| formula | space group | system | method | cell volume per atom [A^3/atom] |
|---|---|---|---|---|
| orthorhombic In2Ga2P3Sb | Amm2 | -1.6% [100] uniaxial strain | PBE+D4 | 25 |
| monoclinic BaCoSi | P21/c | - | DFT-PBE | 25 |